Simulation summary

| Formula | Space group | Case | Theory | Remark | Result | experiment |
|---|---|---|---|---|---|---|
| Mn3Co4Ge(1 1 1) | No. 123 | - | r2SCAN | - | surface energy γ 2.19 J/m^2 | - |
| Y3BO3N2(10-10) | No. 187 | - | r2SCAN | may be polar | surface energy γ 1.14 J/m^2 | - |
| cubic ZrC | - | treated as non-magnetic | r2SCAN | - | enthalpy of formation -1.00 eV/atom | ZrC (Fm-3m): formation enthalpy -45 kcal/mol (298 K) |
| Ni2FeSbO6(0 1 0) | No. 33 | - | r2SCAN+U | - | surface energy γ 1.35 J/m^2 | - |
| Mg3O2S | Immm | - | r2SCAN+rVV10 | - | enthalpy of formation -2.50 eV/atom | - |
| FeCoAl3 | No. 107 | - | r2SCAN | - | volume 12.1 Å^3/atom | - |
| NiSi(BO3)2 | No. 148 | - | HSE06 | - | enthalpy of formation -2.37 eV/atom | - |
| Zr2S5 | No. 12 | - | r2SCAN+rVV10 | - | crystal density 3.55 g/cc; E_compound − E_competing phases 16 meV/atom; atomisation energy per atom 5.48 eV/atom | Zr2S5 (phase not stated): density 4.1 g/cm³ |
| FeMoF6 | C2/m | - | r2SCAN+U | - | enthalpy of formation -2.69 eV/atom | - |
| TiNbMn3Fe | No. 186 | - | r2SCAN | - | maximum local magnetic moment 2.33 μB; magnetisation μ0M 0.00 T; absolute value of the spin polarization at EF 0.00 % | - |
| TaCoB2 | No. 62 | double counting: fixed, bands: r2scan, kelvin: 600 | r2SCAN+DMFT at 600 K with a fixed double counting | - | relative DMFT spectral weight of the magnetic ions at the poorer gap edge (taken as 0 for no gap or a gap set by a wide band) 0.00 % | - |
| Mg2Zn2SiN4 | No. 61 | - | r2SCAN | - | enthalpy of formation -0.75 eV/atom | - |
| YCu5S4 | No. 164 | - | r2SCAN+rVV10 | - | magnetization M 0.00 μB per atom | - |
| Mn4SiO10 | No. 136 | - | r2SCAN+U | - | calculated direct gap Eg^dir 0.84 eV | - |
| InNbS4 | No. 1 | treated as non-magnetic | r2SCAN+rVV10 | - | crystal density 4.21 g/cc; atomisation energy per atom 4.53 eV/atom; density of states at the Fermi level 0.315 per eV per atom | - |
| Ba6Si2OS | No. 12 | - | r2SCAN+rVV10 | - | enthalpy of formation -1.21 eV/atom | - |